Calculated properties

Calculations on a neutral vacancy on the calcium sublattice (site 2 of 2) in Ca₄MgS₅ (calcium magnesium sulfide) (Immm) (30 atoms per supercell) with DD-r²SCANH yield a calculated HOMO-LUMO energy gap ΔEHL of 0.000 eV.

Calculations on the Rh2O3(II)-type Ga₂O₃ (100) surface (film thickness 3.7 Å) with r2SCAN yield a calculated lowest direct bandgap of 2.499 eV. Experiment gives bulk Ga2O3 (β, C2/m) a smallest direct gap of 4.9 eV (ARPES).

Calculations on Li₂AlGaSe₄ (lithium aluminum gallium selenide) (C2) with GW (G0W0@r²SCAN) yield a calculated E_gap of 4.27 eV.

Calculations on the (10-10) surface of MgSc2Hf (R-3m) (9.2 Å film) with HSE06 yield a D(E) averaged from about 0.2 eV below to about 0.2 eV above EF of 0.855 states/eV per atom.

Calculations on Pb5SSe3Te (Cm) with r2SCAN yield an E_form of -0.64 eV atom⁻¹.

Calculations on Cu₁₀Sn₅Te₁₃I₂ (P1) (closely spaced impurity pair) with HSE06 (remark: doubtful: the average over energy may be far from the value at the Fermi level itself, and can even change the other way) yield a D(E) averaged from about 0.4 eV below to about 0.4 eV above EF of 0.156 states/eV per atom.

With PET-OMat-S (machine-learned potential), we obtain for TaNbCrFe (P4mm) a min. optical phonon freq. at Γ (imag. as negative) of 101.9 cm⁻¹.

With PBEsol, we obtain for La2CoPtGe4 (Amm2) (remark: without LO-TO splitting) a highest phonon wavenumber at q = 0 (without LO–TO splitting) of 275 cm⁻¹.